2H-tungsten(IV) selenide, substitutional O on the Se site neighboring a Se-site vacancy, 2H polytype, at the measured lattice, charge -1, Cs but nearly C3v symmetry by PBEsol → average distance between the defect O atom and 3 neighboring W atoms 2.048 Å